Calculated properties

PBEsol run on PdAl4Si (R-3m) finished: volume = 17.4 Å³ per atom
HISS+SOC run on TaNb2W3 (#123) finished: density of states within about 0.4 eV of the Fermi level = 0.625 states/eV per atom